Simulation summary

r2SCAN+rVV10 gives a surface Ta atom (bonded to 10 Ta, and to O and 2 C of the adsorbate; 0.1 Å above the adsorbate-free surface's top heavy atom) beside intact adsorbed acetylacetone (enol) on bare Ta(110) surface (at a coverage of 0.81/nm²) a shortest bond length Ta-Ta of 2.86 Å, a longest bond length Ta-Ta of 3.37 Å, a bond length Ta-O (to the adsorbate) of 2.24 Å, a shortest bond length Ta-C (to the adsorbate) of 2.30 Å and a longest bond length Ta-C (to the adsorbate) of 2.39 Å.